Simulation summary

Hf2Co12P7 (space group P-6), spins ferromagnetic by LAK => net magnetic moment μ 0.52 Bohr magnetons per atom
PtSe6SnV (space group P3m1, No. 156), +2% equibiaxial strain in (0001) by LDA => net magnetic moment μ 0.14 Bohr magnetons per atom
L10 FeNi by LDA => net magnetic moment μ 1.53 Bohr magnetons per atom; vs measured: Fe0.5Ni0.5 (alloy, Fm-3m): saturation moment per atom = 1.56 μB (single crystal, 300 K, disordered, volume magnetization)
As2K2MnO7 (space group P-421m, No. 113) by PBE+U => net magnetic moment μ 0.00 Bohr magnetons per atom
L10 CoNi (space group P4/mmm) by r²SCAN => net magnetic moment μ 1.27 Bohr magnetons per atom; vs measured: Co0.5Ni0.5 (alloy, Fm-3m): saturation moment per atom = 1.14 μB
rock-salt FeO, starting from the R-3m structure by SCAN => net magnetic moment μ 2.00 Bohr magnetons per atom
Cr3O8W (space group Pm, No. 6) by RPBE => net magnetic moment μ 0.63 Bohr magnetons per atom
MgP2TiSe6 (space group C2) by rev-vdW-DF2 (remark: not the ground state) => net magnetic moment μ 0.10 Bohr magnetons per atom